Compound & System & Theory & Remark & Result \\
\hline
otherwise clean Si$_{0.5}$Ge$_{0.5}$(001)-(2×1) coherently strained to Si (−2.0% strain) & reaction GeH2* → GeH* + H* (decomposition of an adsorbed fragment; the group's H moves to a surface Ge atom that is bonded to its site) bridging neighbouring atoms of two dimers in one row (Si and Si), 2.36 nm² cell & transition-state theory on HSE06-D3(BJ)//r2SCAN+rVV10 & r2SCAN+rVV10 missed its lab check on barriers; a state with two lone dangling bonds may have a lower, spin-polarized form; one random arrangement of the alloy & log10 of the rate constant of crossing the barrier in s⁻¹ (400 °C) 6.4; log10 of the rate constant of crossing the barrier in s⁻¹ (600 °C) 7.9; log10 of the rate constant of crossing the barrier in s⁻¹ (800 °C) 8.9; log10 of the rate constant of crossing the barrier in s⁻¹ (1000 °C) 9.6 \\
otherwise bare Si(001)-(2×1) & reaction F* + H* → HF(g) (recombinative desorption) at neighbouring atoms of two dimers in one row (Si-F and Si-H), 2.36 nm² cell & transition-state theory on rev-vdW-DF2//r2SCAN+rVV10 & r2SCAN+rVV10 missed its lab check on barriers; the products lie above the transition state & log10 of the rate constant of crossing the barrier in s⁻¹ (400 °C) -4.9; log10 of the rate constant of crossing the barrier in s⁻¹ (600 °C) -0.8; log10 of the rate constant of crossing the barrier in s⁻¹ (800 °C) 1.8; log10 of the rate constant of crossing the barrier in s⁻¹ (1000 °C) 3.6 \\
α-cristobalite SiO$_{2}$(101) surface with a single-silanol density of 4.9 nm⁻² & reaction O-AlMe2* + O3 → O-AlMe(CH2-OOOH)* (oxidant's insertion; following O-H* + AlMe3 → O-AlMe2* + CH4; the grafted Al is bonded to one O and one OH of the surface), 1.63 nm² cell & transition-state theory on HSE06-D3(BJ)//r2SCAN+rVV10 & not checked against measurements; a lower path may exist; one determinant describes ozone poorly & log10 of the rate constant of crossing the barrier in s⁻¹ (from the adsorbed state, 300 °C) 7.5; log10 of the rate constant of crossing the barrier in s⁻¹ (from the adsorbed state, 400 °C) 8.2 \\